{"formula": "NaMnB2O5", "sg": "C2/c, #15", "case": "element: Na", "xc": "r2SCAN+U", "energy above hull (E_hull) of the Na-free host framework [meV atom⁻¹]": 83}
{"formula": "NaVSe2", "sg": "R-3m", "case": "element: Na", "xc": "r2SCAN+rVV10", "energy above hull (E_hull) of the Na-free host framework [meV atom⁻¹]": 15}
{"formula": "monoclinic sodium nickelate", "case": "element: Na", "xc": "DFT (r2SCAN)", "energy above hull (E_hull) of the Na-free host framework [meV atom⁻¹]": 11}
{"formula": "clinopyroxene NaMnGe2O6", "case": "element: Na", "xc": "r2SCAN+U", "energy above hull (E_hull) of the Na-free host framework [meV atom⁻¹]": 122}
{"formula": "post-perovskite sodium nickel fluoride", "case": "element: Na", "xc": "DFT (r2SCAN)", "energy above hull (E_hull) of the Na-free host framework [meV atom⁻¹]": 80}
{"formula": "sodium cobalt pyrophosphate (Na2CoP2O7)", "sg": "C2/c, #15", "case": "element: Na", "xc": "DFT (r2SCAN)", "energy above hull (E_hull) of the Na-free host framework [meV atom⁻¹]": 61}